Calculated properties

The reaction O-H* + HfCl4 → O-HfCl3* + HCl at a full inhibitor layer of butanethiol (bound by BuSH + OH* → C4H9S* + H2O; 3.8 per nm²) on monoclinic HfO2(-111) hydroxylated to 2.3 OH/nm² at terminal sites and 2.3 OH/nm² at bridging sites (supercell area of 1.31 nm²) was studied in ωB97M-V//r²SCAN+rVV10 (remark: not checked against measurements; other bonds change too), where its reaction energy from the separated reactants to the separated products equals -0.42 eV.